Calculated properties

We ran r²SCAN+rVV10 on CsCoZrSe3 (P21/m) and found that its net magnetic moment is 0.00 μB/atom.
When Pa3PuN7 (Cmcm) is calculated with DFT-r2SCAN, the net magnetic moment is 0.00 μB/atom.
We ran r²SCAN+rVV10 on KAgUS3 (Cmcm) and found that its net magnetic moment is 0.33 μB/atom.
When Yb2TeO6 (P321) is calculated with DFT-r2SCAN, the net magnetic moment is 0.22 μB/atom.
We ran DFT-r2SCAN on CaCoAs (P4/nmm) and found that its net magnetic moment is 0.00 μB/atom.
When Hf3FeIr2 (Cmmm) is calculated with DFT-r2SCAN, the net magnetic moment is 0.25 μB/atom.
We ran DFT-r2SCAN on Ba3Eu2Si2N6 (C2/c) and found that its net magnetic moment is 1.08 μB/atom.
We ran DFT-r2SCAN on Ta3VGa2C2 (P3m1) and found that its net magnetic moment is 0.00 μB/atom.